compound & case & theory & remark & distance between the attacked Ge and the leaving S [angstrom] & Ge–S_mol distance at the attacked Ge [angstrom] & r(S_mol···H_transferred) [angstrom] & leaving S–transferred H separation [angstrom] \\
\hline
amorphous GeS2 & reaction Ge-S + H2S → Ge-SH + H-S of one molecule with one Ge-S bond, at one 2.14 Å bond picked for a low transition state, with the attacked Ge bonded to 3 S, and the leaving S to 2 Ge at an angle of 100° to the bond, with the molecule beside it, before it reacts & r²SCAN+rVV10 & a learned potential made the glass & 2.19 & 2.43 & 1.39 & 3.51 \\